## Al<sub>2</sub>ZnNiIr<sub>2</sub>Nb<sub>3</sub> (Amm2, orthorhombic)
MACE-MPA-0 (machine-learned potential) results
lowest zone-center optical phonon frequency (negative if imaginary): 69.14 cm^-1

## Mn<sub>2</sub>NbHf (P4/mmm, tetragonal)
BEEF-vdW results
volume per atom: 15.1 Å³/atom

## ScIrGa2 (Cmcm), at 6 GPa
HISS results
D(E) averaged from about 0.2 eV below to about 0.2 eV above E<sub>F</sub>: 0.428 states/eV per atom

## ZrTi2O6 (Cm), at 7.5 GPa
DD-RSH-CAM results
theoretical direct band gap: 6.007 eV

## In5GaN5As (P3m1)
MACE-MPA-0 (machine-learned potential) results
formation energy: 0.05 eV per atom

## NiTaGe (P-6m2, hexagonal)
DFT-PBEsol results
volume per atom: 13.9 Å³/atom

## La2AuCuGe2 (P-6m2)
HISS+SOC results
volume per atom: 23.0 Å³/atom

## MgLa2VO6 (R-3)
r2SCAN+D3(BJ) results
volume per atom: 11.8 Å³/atom

## SnBr<sub>2</sub>I<sub>2</sub> (C2/c, monoclinic), 3 GPa
HSE06+D3(BJ) results
theoretical VBM–CBM gap: 2.60 eV

## ordered HgSe<sub>0.4</sub>Te<sub>0.6</sub> (R3m, rhombohedral)
DFT (r2SCAN) results
remark: without LO-TO splitting
highest optical phonon frequency at Γ: 166 cm^-1

## ordered Zr<sub>0.75</sub>Ti<sub>0.25</sub>Si (Pm, monoclinic)
AM05 results
remark: doubtful: it includes the strain energy of another functional's geometry
formation energy: -0.98 eV per atom

## Al<sub>2</sub>NP (Pmn2<sub>1</sub>, orthorhombic)
TPSS results
CBM effective mass: 0.24 m_e

## InLiF<sub>4</sub> (Cmmm, orthorhombic)
DFT-PBEsol results
lowest zone-center optical phonon frequency (negative if imaginary): 56.80 cm^-1
average electronic part of the relative permittivity: 2.331
long-wavelength refractive index n<sub>∞</sub> averaged over polarisation directions: 1.527

## K2YBiS4 (P2/m)
r2SCAN+D3(BJ) results
formation energy: -1.66 eV per atom

## Lu3N2 (P-3m1)
mBEEF results
volume per atom: 16.4 Å³/atom

## Zn<sub>3</sub>PdRh<sub>2</sub> (P4/mmm, tetragonal), -0.5% (100) biaxial strain
PET-OMat-S (machine-learned potential) results
E<sub>strained</sub> − E<sub>unstrained</sub>: 0.428 meV/atom
mean in-plane normal stress in the tension-positive convention: -0.949 GPa